First-principles data

Calculations on AgAuCu2Sn4 in P3m1, no. 156 (at the lattice parameters of CoAuCu2Sn4) with SCAN yield a DOS near EF (about ±0.2 eV) of 0.300 states/eV per atom.
Calculations on AuCuSb in Pmm2, no. 25 ((001) biaxial strain, ε = -1%) with r²SCAN yield a DOS near EF (about ±0.2 eV) of 0.350 states/eV per atom.
With GGA-PBEsol, we obtain for YHg in Pm-3m, no. 221 a DOS near EF (about ±0.2 eV) of 1.077 states/eV per atom, a ⟨vF⟩ of 3.508 10⁵ m/s, an arithmetic mean of the Voigt and Reuss shear moduli of 27.70 GPa, a Young's modulus (Voigt–Reuss–Hill average) of 73.88 GPa, a C11 of 96.01 GPa and a C12 of 62.95 GPa.
Calculations on RhCo7 in Fmmm, no. 69 with rev-vdW-DF2 yield a DOS near EF (about ±0.2 eV) of 1.257 states/eV per atom, a spin polarisation in the vicinity of the Fermi level of -58.49 % and a largest atomic spin magnetic moment of 1.685 Bohr magnetons.
Calculations on TiNb in Pmm2, no. 25 with GGA-PBEsol yield a DOS near EF (about ±0.2 eV) of 1.375 states/eV per atom.
Calculations on Co3NiSi4 in R3, no. 146 (under 8 GPa) with GGA-PBE yield a DOS near EF (about ±0.2 eV) of 0.389 states/eV per atom.
With GGA-PBEsol, we obtain for SrPb3 in Pm-3m (+1% biaxial strain in the (111) plane) a DOS near EF (about ±0.2 eV) of 0.346 states/eV per atom, a strain energy per atom of 1.453 meV per atom and a ⟨σ∥⟩ (tension positive) of 0.793 GPa.
With GFN1-xTB (tight binding), we obtain for ordered Ge0.5Si1.5C3 in R3m, no. 160 (under 4 GPa) a DOS near EF (about ±0.2 eV) of 0.164 states/eV per atom.
With GGA-PBEsol, we obtain for La3YC in Pm-3m, no. 221 a DOS near EF (about ±0.2 eV) of 1.621 states/eV per atom.
Calculations on CoNiGeSi in Pmn21 (+2.4% uniaxial strain along [010]) with MS2 yield a DOS near EF (about ±0.2 eV) of 0.336 states/eV per atom.
Calculations on RbC8 in P6/mmm, no. 191 with GGA-PBEsol yield a DOS near EF (about ±0.2 eV) of 0.238 states/eV per atom, an arithmetic mean of the Voigt and Reuss shear moduli of 70.31 GPa, a Young's modulus (Voigt–Reuss–Hill average) of 172.0 GPa, a C11 of 606.7 GPa, a C12 of 88.31 GPa and a C13 of 13.12 GPa.
Calculations on Zn5Ga in P-6m2, no. 187 (uniaxial strain ε = -4.5% along [1-100]) with r²SCAN (remark: doubtful: the k-mesh, or the interpolation on it, may be too coarse) yield a DOS near EF (about ±0.2 eV) of 0.232 states/eV per atom.
Calculations on ScGaAl2P4 in P4/mmm, no. 123 ((001) biaxial strain, ε = +3%) with MS2 yield a DOS near EF (about ±0.2 eV) of 0.259 states/eV per atom.
With GGA-PBE, we obtain for HfNb4N5 in I4/mmm, no. 139 (uniaxial strain ε = +1.5% along [001]) a DOS near EF (about ±0.2 eV) of 0.364 states/eV per atom, a strain energy per atom of 3.412 meV per atom and a longitudinal stress in uniaxial tension (+) or compression (−) of 6.868 GPa.
With r2SCAN+rVV10, we obtain for CaOsO3 in I4/mcm, no. 140 a DOS near EF (about ±0.2 eV) of 0.511 states/eV per atom.
Calculations on NaFeAs in P4/nmm (+2.4% biaxial strain in the (001) plane) with GGA-PBEsol yield a DOS near EF (about ±0.2 eV) of 0.484 states/eV per atom, a strain energy per atom of 7.410 meV per atom and a ⟨σ∥⟩ (tension positive) of 2.956 GPa.
With r2SCAN+D3(BJ), we obtain for NbMo3C2N2 in P3m1 (+3.6% biaxial strain in the (0001) plane) a DOS near EF (about ±0.2 eV) of 0.289 states/eV per atom, a strain energy per atom of 54.54 meV per atom and a ⟨σ∥⟩ (tension positive) of 21.91 GPa.
With GGA-PBEsol, we obtain for CrSSe in P3m1, no. 156 ((0001) biaxial strain, ε = -4.5%) a DOS near EF (about ±0.2 eV) of 0.710 states/eV per atom, a ⟨vF⟩ of 2.568 10⁵ m/s, a spin polarisation in the vicinity of the Fermi level of 74.57 % and a largest atomic spin magnetic moment of 2.136 Bohr magnetons.
With GGA-PBE, we obtain for WAl4 in I4/m, no. 87 ((100) biaxial strain, ε = -1.2%) (remark: doubtful: the cells may differ in a second way, such as a distortion that only some of them made, so their differences needn't come from the stated change) a DOS near EF (about ±0.2 eV) of 0.429 states/eV per atom, a strain energy per atom of -0.439 meV per atom and a ⟨σ∥⟩ (tension positive) of -0.486 GPa.
Calculations on Zr2S2SeTe in P3m1 with vdW-DF-cx yield a DOS near EF (about ±0.2 eV) of 0.192 states/eV per atom.
Calculations on NbMoS2Se2 in Pm, no. 6 with optB88-vdW yield a DOS near EF (about ±0.2 eV) of 0.592 states/eV per atom.
Calculations on CoMnAs2 in Pmn21, no. 31 (under 16 GPa) with LAK (remark: doubtful) yield a DOS near EF (about ±0.2 eV) of 0.512 states/eV per atom, a spin polarisation in the vicinity of the Fermi level of -55.04 % and a largest atomic spin magnetic moment of 2.317 Bohr magnetons.
Calculations on VNbS4 in Cmmm, no. 65 (under 4 GPa) with LDA yield a DOS near EF (about ±0.2 eV) of 0.614 states/eV per atom.
Calculations on LiIrAl2 in Fm-3m, no. 225 with PBE+SOC yield a DOS near EF (about ±0.2 eV) of 0.393 states/eV per atom and a ⟨vF⟩ of 7.259 10⁵ m/s.